Simulation summary

Crystal & Symmetry & Case & Method & Remark & Result & lab value \\
\hline
orthorhombic caesium lead bromide & - & (010) face, 6.8 Å film & GGA-PBEsol & - & E_vac − E_CBM 2.43 eV & - \\
Mo3S4Se4W & P3m1, no. 156 & P atom occupying a Se lattice site (site 4 of 4), 8.33% P & DFT-LDA & doubtful & total spin magnetic moment of the cell 0.000 μB; largest on-site spin moment 0.000 μB & - \\
Ge2Si3Sn & Cm, no. 8 & - & rev-vdW-DF2 & - & enthalpy of formation 0.12 eV atom⁻¹ & - \\
In4Ga2Al2Sb5As3 & Pm & - & PET-OMAD-S (machine-learned potential) & - & K0 49 GPa & - \\
2H-GeSi & - & (10-10) face, 10.1 Å film, hydrogen-capped & HSE06@PBE & doubtful: differences from other cells or methods may come from unequal k-meshes, smearings or other settings & calculated bandgap 1.47 eV & Si0.5Ge0.5 (alloy, amorphous): optical gap = 1.43 eV (film, hydrogenated a-Si,Ge:H, about 50 at.% Ge, magnetron sputtered, Tauc plot) \\
NbO6Sr2Ti & P4/mmm, no. 123 & neutral O-site vacancy (next to 2 Nb), 30-atom cell & GGA-PBEsol & - & average nearest-neighbor outward relaxation at the defect site -0.086 angstrom; maximum host-atom displacement 0.145 angstrom & - \\
Zn4Se3Te & Amm2 & - & HSE06@PBE & - & calculated bandgap 1.69 eV & - \\
molybdic anhydride-II & P21/m, no. 11 & 2D sheet, 2 layers & r2SCAN+rVV10 & - & CBM effective mass 0.68 m0 & - \\
plumbous fluoride & P212121, no. 19 & (001) face, 8.0 Å film & HSEsol & - & calculated minimum vertical band gap 5.943 eV & bulk PbF2 (cubic, Fm-3m): band gap = 5.0 eV \\
As4B2Ga3Sb & R3m, no. 160 & (11-20) face, 3.9 Å film & GGA-PBE & - & mean NN distance 2.236 angstrom; slab thickness d between the centres of the outermost atoms 3.304 angstrom; minimum interatomic distance 1.974 angstrom & - \\
NiAs-type palladium monotelluride & - & - & WC & - & D(E) averaged from about 0.2 eV below to about 0.2 eV above EF 0.498 states/eV per atom & - \\
CNTiZr & R3m, no. 160 & Ge atom occupying a C lattice site (next to 3 Ti and 3 Zr), 1 in 8 & GGA-PBEsol & - & D(E) averaged from about 0.4 eV below to about 0.4 eV above EF 0.350 states/eV per atom & - \\